Calculated properties

SiO2 [P6222] by LDA (remark: doubtful: it includes the strain energy of another functional's geometry) → formation energy from the elements -3.01 eV/atom [experiment: SiO2 (phase not stated): formation enthalpy -3.146 eV/atom (298 K)]